Calculated properties

## a-In–Ga–Zn–O with cation ratio In:Ga:Zn = 5:1:6, hydroxyl's H at an O vacancy holding two H (charge +2)
LAK on r2SCAN geometries results
remark: such values missed their lab check, which had only other elements; a learned potential made the glass; some sites include a lasting rearrangement of the glass
absolute ²H quadrupole coupling constant C_Q, averaged over 7 sites: 0.198 MHz
²H C_Q magnitude (min. of 7 sites): 0.106 MHz
max. absolute ²H QCC (C_Q, 7 sites): 0.283 MHz
1σ variation over 7 sites in the unsigned ²H NMR quadrupolar coupling C_Q: 0.066 MHz